formula & system & method & remark & result \\
\hline
Ga at the coincidence interface of Cu(111) with Ru(0001) & substituting on the most compressed Cu site, one solute atom per 0.72 nm², matched at 13:12 surface cells, rotated by 16.1°, Ru strained by -2.7% and -2.7% & r2SCAN & not checked against measurements; an idealized interface, with no sites tried inside the Ru & E$_{seg}$ relative to a substitutional site in bulk Cu (negative if bound) 0.03 eV \\
Sn at the coincidence interface of Cu(111) with Ta-terminated rock-salt TaN(111) & one solute atom per 0.72 nm², matched at 13:9 surface cells, rotated by 13.9°, TaN strained by -2.3% and -2.3% & PBEsol & not checked against measurements; an idealized interface, with no sites tried inside the TaN; the partner has distorted & impurity segregation energy from substitutional solution in bulk copper, energetically most favourable site (negative if bound) -0.35 eV \\
Ag at the Σ13 (510)[001] symmetric tilt grain boundary in fcc Cu & substituting for Cu 2.2 Å from the boundary plane, one solute atom per 0.98 nm² & r2SCAN & this method missed its lab check & E$_{seg}$ relative to a substitutional site in bulk Cu (negative if bound) -0.23 eV \\
Ti at the coincidence interface of Cu(111) with cubic (3C) SiC(111) terminated by Si & one solute atom per 0.72 nm², with SiC strained -1.4% and -1.4% to fit a 13:9 surface-cell match at 13.9° rotation & r2SCAN & not checked against measurements; an idealized interface, with no sites tried inside the SiC & impurity segregation energy from substitutional solution in bulk copper, energetically most favourable site (negative if bound) -0.95 eV \\
interfacial Ni in the Cu(111)/N-TiN(111) coincidence interface (N-terminated TiN) & one solute atom per 0.66 nm², with TiN strained -2.4% and -2.4% to fit a 4:3 surface-cell match at 30° rotation & RPBE & not checked against measurements; an idealized interface, with no sites tried inside the TiN & impurity segregation energy from substitutional solution in bulk copper, energetically most favourable site (negative if bound) -0.05 eV \\
Cu(111)/bcc Ta(110) CSL heterointerface containing Ni & solute coverage 1 atom per 0.78 nm², 14:10 coincidence cell, 10.2° rotation, Ta strained 3.1% and -2.7% & RPBE & not checked against measurements; an idealized interface, with no sites tried inside the Ta & impurity segregation energy from substitutional solution in bulk copper, energetically most favourable site (negative if bound) -0.27 eV \\
Cl segregant at the coincidence interface between Cu(111) and β-Si$_3$N$_4$(0001) & one solute atom per 0.50 nm², with Si$_3$N$_4$ strained -0.3% and -0.3% to fit a 9:1 surface-cell match at 0° rotation & RPBE & not checked against measurements; an idealized interface, with no sites tried inside the Si3N4 & impurity segregation energy from substitutional solution in bulk copper, energetically most favourable site (negative if bound) -1.67 eV \\
interfacial Mn in the Cu(111)/two-layer graphene coincidence supercell & one solute per 0.66 nm² of interface, 12:13 surface-cell match, rotation angle 16.1°, graphene under -1.5% and -1.5% in-plane strain & rev-vdW-DF2 & not checked against measurements; an idealized interface, with no sites tried inside the graphene & impurity segregation energy from substitutional solution in bulk copper, energetically most favourable site (negative if bound) 0.09 eV \\